Computed values

formula  symmetry  theory  result
CaB8O11(OH)4  P21, monoclinic  r²SCAN  hole mass (along b) 2.4 m_e; hole mass (along c) 4.7 m_e
CsAgPuCl5  C2/c  r²SCAN+rVV10  hole mass (along c) 38 m_e
Dy2Hf2Mo7O28  C2/c, monoclinic  r²SCAN  hole mass (at 3° from c) 5.7 m_e; hole mass (at 3° from the normal to the bc plane) 45 m_e
LiCaVO4  Cmcm, orthorhombic  r²SCAN  hole mass (along a) 1.3 m_e; hole mass (along c) 8.0 m_e; hole mass (along b) 13 m_e
Rb3CaHg2F9  P-3m1, trigonal  r²SCAN  hole mass (in the ab plane) 2.5 m_e; hole mass (along c) 3.1 m_e
YBe2B4O8(BO3)  Pna21  r²SCAN  hole mass (along c) 4.3 m_e; hole mass (along b) 7.4 m_e
HgThCl6  R-3, rhombohedral  r²SCAN+rVV10  hole mass (in the ab plane) 5.0 m_e; hole mass (along c) 4.2 m_e
PbYInCl6  P-31c, trigonal  r²SCAN+rVV10  hole mass (in the ab plane) 1.7 m_e; hole mass (along c) 48 m_e
LaMnO4  P21/c, monoclinic  r²SCAN+U  hole mass (along a) 0.89 m_e; hole mass (normal to the ab plane) 2.8 m_e; hole mass (along b) 4.2 m_e
BaInSb  P3m1, trigonal  r²SCAN+rVV10  hole mass (in the ab plane) 0.22 m_e; hole mass (along c) 0.47 m_e
Rb2LiAlF6  R-3m  r²SCAN  hole mass (in the ab plane) 12 m_e; hole mass (along c) 46 m_e
C26H32Cl2MnN4O2  P-1, triclinic  r²SCAN+rVV10  hole mass (at 6° from b) 1.6 m_e; hole mass (at 4° from a) 20 m_e
C6H4AgNO2  P21/c, monoclinic  r²SCAN+rVV10  hole mass (at 11° from the normal to the bc plane) 13 m_e; hole mass (along b) 37 m_e
GdScCl6  C2  r²SCAN+rVV10  hole mass (normal to the ab plane) 0.85 m_e; hole mass (along a) 4.5 m_e; hole mass (along b) 5.4 m_e
Li2PaTaO6  P21/c, monoclinic  r²SCAN  hole mass (along b) 2.5 m_e; hole mass (at 9° from the normal to the ab plane) 2.9 m_e; hole mass (at 9° from a) 4.5 m_e
RbLiHgSe2  I-4m2, tetragonal  r²SCAN+rVV10  hole mass (in the ab plane) 2.0 m_e; hole mass (along c) 0.26 m_e
V3Ni5Sb5  C2, monoclinic  r²SCAN  hole mass (along b) 0.85 m_e; hole mass (at 14° from c) 1.5 m_e; hole mass (at 14° from the normal to the bc plane) 7.0 m_e
Na2VO2(PO4)  P21/c  r²SCAN  hole mass (at 10° from c) 4.7 m_e; hole mass (at 10° from the normal to the bc plane) 9.4 m_e; hole mass (along b) 16 m_e
CsSnAs  C2/m  r²SCAN+rVV10  hole mass (at 9° from a) 0.023 m_e; hole mass (at 9° from the normal to the ab plane) 0.50 m_e; hole mass (along b) 0.72 m_e
Ca2SnO4  P42/ncm  r²SCAN  hole mass (in the ab plane) 3.7 m_e; hole mass (along c) 14 m_e
Li2SrSe2  P-3m1  r²SCAN  hole mass (in the ab plane) 0.79 m_e; hole mass (along c) 1.5 m_e
K2ErPuTe4  P2/m, monoclinic  r²SCAN+rVV10  hole mass (at 3° from a) 0.33 m_e; hole mass (along b) 1.1 m_e; hole mass (at 3° from the normal to the ab plane) 4.4 m_e
RbTlNiBr6  P312, trigonal  r²SCAN+U+rVV10  hole mass (in the ab plane) 2.7 m_e
Cs2SiSe4  C2/m, monoclinic  r²SCAN+rVV10  hole mass (along b) 0.48 m_e; hole mass (at 9° from a) 3.5 m_e; hole mass (at 9° from the normal to the ab plane) 15 m_e